ZrPt<sub>3</sub>Ge<sub>2</sub>Si<sub>2</sub> (Pm), using the ZrNi<sub>3</sub>Ge<sub>2</sub>Si<sub>2</sub> cell parameters / DFT-LDA / density of states within about 0.2 eV of the Fermi energy 0.411 states/eV per atom
Co<sub>3</sub>GaAl<sub>2</sub>In (C2/m), biaxially strained by -1.5% in the (001) plane / r²SCAN / density of states within about 0.2 eV of the Fermi energy 0.390 states/eV per atom / electron spin polarization in an energy window around E<sub>F</sub> 25.57 % / largest on-site spin moment 0.539 Bohr magnetons
rhombohedral bismuth, uniaxial strain ε = -1.5% along [11-20] / HSE (remark: doubtful: the k-mesh, or the interpolation on it, may be too coarse) / density of states within about 0.2 eV of the Fermi energy 0.048 states/eV per atom
La2YBiTe2 (Imm2), +2.4% uniaxial strain along [001] / r2SCAN+SOC / density of states within about 0.2 eV of the Fermi energy 0.558 states/eV per atom
CoPtNi<sub>2</sub> (P4/mmm) / v2-sregTM / density of states within about 0.2 eV of the Fermi energy 0.980 states/eV per atom / electron spin polarization in an energy window around E<sub>F</sub> -66.84 % / largest on-site spin moment 1.862 Bohr magnetons
InAuSb (F-43m), using the InNiSb cell parameters / OFR2 / density of states within about 0.2 eV of the Fermi energy 0.516 states/eV per atom / mean magnitude of the group velocity on the Fermi surface 7.820 10⁵ m/s
LiSc<sub>4</sub>Co<sub>2</sub> (R-3m), using the LiSc<sub>4</sub>Ir<sub>2</sub> cell parameters / WC / density of states within about 0.2 eV of the Fermi energy 0.973 states/eV per atom
Ni<sub>3</sub>AgSb<sub>2</sub>Bi (Cm) / GGA-PBEsol / density of states within about 0.2 eV of the Fermi energy 0.452 states/eV per atom